First-principles data

DFT-r2SCAN run on Nb2Mo2VCr3C4 (space group I4mm) finished: density of states within about 0.4 eV of the Fermi energy = 0.611 states/eV per atom, maximum zone-centre phonon frequency ω_max of the modelled cell = 699.6 cm-1, ΔE_mix vs. P4mm NbMoCr2C2 and P4mm NbMoV2C2 = -14.69 meV/atom
DFT (LDA) run on CuSnO3 (space group Pnma) finished: density of states within about 0.4 eV of the Fermi energy = 0.598 states/eV per atom, spin polarization ratio near the Fermi energy = -51.40 %, maximum spin magnetic moment on a single atom = 0.561 μB
DFT-r2SCAN run on IrNi2InB (space group P4/mmm) finished: density of states within about 0.4 eV of the Fermi energy = 0.447 states/eV per atom
DFT-r2SCAN run on CuBiTiS4 (space group Imma) finished: density of states within about 0.4 eV of the Fermi energy = 0.142 states/eV per atom
DFT-HSE06 run on Pd8B3C (space group P422) finished: density of states within about 0.4 eV of the Fermi energy = 0.295 states/eV per atom
DFT-r2SCAN run on Sc3AlAsS3 (space group Immm) finished: density of states within about 0.4 eV of the Fermi energy = 0.431 states/eV per atom, maximum zone-centre phonon frequency ω_max of the modelled cell = 329.6 cm-1, ΔE_mix vs. I4/mmm Sc4AsS3 and I4/mmm Al4AsS3 = 40.64 meV/atom
HSE06+D3(BJ) run on NbMo3S2Se6 (space group P3m1) finished: density of states within about 0.4 eV of the Fermi energy = 0.169 states/eV per atom
DFT-PBEsol run on LiMgZn3Al (space group R3m) (remark: doubtful) finished: density of states within about 0.4 eV of the Fermi energy = 0.249 states/eV per atom
DFT-r2SCAN run on TiTa3V2N6 (space group R32), at the lattice parameters of TiTa3Nb2N6 finished: density of states within about 0.4 eV of the Fermi energy = 0.366 states/eV per atom
DFT-HSE06 run on CGe2Pb4Si (space group I-42m) finished: density of states within about 0.4 eV of the Fermi energy = 0.107 states/eV per atom, ΔE_mix vs. I-42m CGe2Si5 and I-42m CGe2Pb5 = 162.6 meV/atom
DFT-r2SCAN run on Y2Ag2Te (space group Amm2) finished: density of states within about 0.4 eV of the Fermi energy = 0.795 states/eV per atom
DFT-PBEsol run on LaLuAg2Cu2Zn6 (space group Imm2), (010) biaxial strain, ε = +0.8% finished: density of states within about 0.4 eV of the Fermi energy = 0.473 states/eV per atom, E_strain = 1.114 meV/atom, direction-averaged in-plane stress σ_ip (positive for tension) = 1.248 GPa
LDA (VWN) run on Y2Zn2NiPtGe4 (space group C222) finished: density of states within about 0.4 eV of the Fermi energy = 0.242 states/eV per atom
DFT-r2SCAN run on SrAu2Al3 (space group P6/mmm) finished: density of states within about 0.4 eV of the Fermi energy = 0.321 states/eV per atom, maximum zone-centre phonon frequency ω_max of the modelled cell = 361.3 cm-1
DFT-HSE06 run on Pt2InF8 (space group C2/m), (010) in-plane biaxial strain of +3%, no out-of-plane cell relaxation finished: density of states within about 0.4 eV of the Fermi energy = 0.167 states/eV per atom
DFT-PBEsol run on ScCoIr2B2 (space group Cccm), (010) biaxial strain, ε = -1% finished: density of states within about 0.4 eV of the Fermi energy = 0.454 states/eV per atom, E_strain = 3.669 meV/atom, direction-averaged in-plane stress σ_ip (positive for tension) = -4.960 GPa
DFT-r2SCAN run on In4AuSb4As (space group Imm2) finished: density of states within about 0.4 eV of the Fermi energy = 0.401 states/eV per atom, maximum zone-centre phonon frequency ω_max of the modelled cell = 195.6 cm-1, ΔE_mix vs. Imm2 In4AuSb5 and Imm2 In4AuAs5 = 18.85 meV/atom
DFT-r2SCAN run on SrMnSn (space group P4/nmm) (remark: not the ground state) finished: density of states within about 0.4 eV of the Fermi energy = 0.502 states/eV per atom, spin polarization ratio near the Fermi energy = -49.09 %, maximum spin magnetic moment on a single atom = 4.472 μB
AM05 run on La10CuAu (space group I4/mmm) finished: density of states within about 0.4 eV of the Fermi energy = 1.340 states/eV per atom, ΔE_mix vs. P4/mmm La5Au and P4/mmm La5Cu = 3.387 meV/atom
DFT-HSE06 run on TaCr2 (space group I4_1/amd) finished: density of states within about 0.4 eV of the Fermi energy = 0.611 states/eV per atom
WC run on SnGeC (space group F222) finished: density of states within about 0.4 eV of the Fermi energy = 0.363 states/eV per atom
DFT-PBEsol run on Ba2Ni (space group R-3m) finished: density of states within about 0.4 eV of the Fermi energy = 0.630 states/eV per atom, maximum zone-centre phonon frequency ω_max of the modelled cell = 117.8 cm-1
DFT-r2SCAN run on Fe6Sn3Si2Ge (space group Immm) finished: density of states within about 0.4 eV of the Fermi energy = 0.641 states/eV per atom, Hill-averaged shear modulus G_H = 32.10 GPa, modulus of elasticity (Hill average) = 91.20 GPa, maximum zone-centre phonon frequency ω_max of the modelled cell = 286.2 cm-1, ΔE_mix vs. Fm-3m Fe2SnGe and Fm-3m Fe2SnSi = 4.784 meV/atom, ν (Hill average) = 0.421
DFT-r2SCAN run on MoAl3 (space group Fmmm) finished: density of states within about 0.4 eV of the Fermi energy = 0.673 states/eV per atom, maximum zone-centre phonon frequency ω_max of the modelled cell = 411.6 cm-1